Calculated properties

At the r2SCAN on HSE06 geometries level, the carbon–oxygen complex (C_i–O_i) in 4H-silicon carbide (4H polytype, charge -1, spin 1/2, about Cs symmetry, nucleus: Si with 4 C at 1.82 to 1.93 Å and 1 O at 1.93 Å, 1.82 Å from the atom with the most spin) (remark: the isotropic part lacks core polarization) shows a ²⁹Si a_iso of 31.6 MHz and a ²⁹Si anisotropic hyperfine parameter b (with A∥ = a + 2b) of 0.59 MHz.
At the PBEsol on HSE06 geometries level, the boron–chromium complex (B_Si–Cr_i) in silicon-I (charge +1, spin 2, about Cs symmetry, nucleus: Si with 4 Si at 2.35 to 2.36 Å, 4.81 Å from the atom with the most spin, mean of 3 alike) (remark: the isotropic part lacks core polarization) shows a ²⁹Si a_iso of -5.53 MHz and a ²⁹Si anisotropic hyperfine parameter b (with A∥ = a + 2b) of -0.87 MHz.
At the DD-PBE0 on HSE06 geometries level, the boron–copper complex (B_Si–Cu_i) in alpha-quartz silicon dioxide (P3_221, trigonal) (charge -1, spin 1/2, about C2 symmetry, nucleus: Si with 4 O at 1.65 to 1.71 Å and 1 Cu at 2.34 Å, 2.34 Å from the atom with the most spin) (remark: this charge is never the stable one; the isotropic part lacks core polarization) shows a ²⁹Si a_iso of -346 MHz and a ²⁹Si anisotropic hyperfine parameter b (with A∥ = a + 2b) of -24.4 MHz.
At the DD-PBE0 on HSE06 geometries level, a vacancy of Si in zinc-blende SiGe (F-43m) (an ordered alloy, charge -3, spin 1/2, about C2v symmetry, nucleus: Si with 4 Ge at 2.40 to 2.43 Å, 2.43 Å from the atom with the most spin, mean of 4 alike) (remark: the isotropic part lacks core polarization) shows a ²⁹Si a_iso of -5.71 MHz and a ²⁹Si anisotropic hyperfine parameter b (with A∥ = a + 2b) of -1.56 MHz.